Simulation summary

At the r2SCAN+rVV10 level, CoNb₃Se₈ [No. 187] shows a volume of 21 Å³/atom.